Computed values

Crystal & Symmetry & Method & Result \\
\hline
(10-11)-oriented boron suboxide surface & R-3m, #166 & RPBE & RPBE adsorption energy of N 0.26 eV \\
Tl$_{2}$OsO$_{5}$ & P2$_{1}$/c, #14 & r²SCAN & modulus of elasticity in shear 7 GPa; E-modulus 17 GPa \\
Ti$_{3}$WC$_{4}$ & P6$_{3}$/mmc, #194 & GGA-PBEsol & formation energy -0.77 eV/atom \\
TlCoO$_{2}$(OH)$_{2}$ & Pc, #7 & r2SCAN+rVV10 & formation energy -1.05 eV/atom \\
RaIrGa$_{4}$ & Pmma, #51 & GGA-PBEsol & theoretical density 8.99 g cm⁻³; DOS at E$_{F}$ 0.35 per eV per atom \\
ordered In$_{0.5}$Ga$_{0.5}$S & P2$_{1}$/m, #11 & r²SCAN & theoretical density 4.14 g cm⁻³; energy relative to the most stable decomposition products 21 meV atom⁻¹; atomisation energy per atom 3.51 eV/atom \\
Cr5O12 & Pbcn & r2SCAN+U & elongation of the crystal's equilibrium form 1.27; Wulff shape flatness 1.04; relative area of the most exposed facet family in the Wulff construction 23 %; surface energy weighted by Wulff facet area fractions 0.76 J/m²; energy of formation for a particle 5 nanometres in size -1.753 eV/atom; sphericity Ψ of the equilibrium particle shape 0.93 \\
ZnBeS$_{2}$ & Pna2$_{1}$, #33 & r2SCAN+rVV10 & volume per atom 16.7 Å³/atom \\